Computed values

an O vacancy with added 2 H near the interface of Hf0.5Zr0.5O2/SiO2 on Si(001) (0.1 Å into amorphous Hf0.5Zr0.5O2 from interface 2, the first SiO2/Hf0.5Zr0.5O2 interface) was studied in r2SCAN meta-GGA (remark: one site in one model; the defect moves or rebonds away from this site; includes a wider rearrangement of the stack; a lower state of another sort isn't counted; a lower structure may be missing; not checked against measurements), where its binding energy (positive if bound) relative to 2 separate atoms of interstitial H 4.8 Å into the amorphous Hf0.5Zr0.5O2 (Fermi level at the VBM of Si) equals 1.05 eV and its binding energy (positive if bound) relative to 2 separate atoms of interstitial H 4.8 Å into the amorphous Hf0.5Zr0.5O2 (Fermi level at mid-gap of Si) equals 1.05 eV.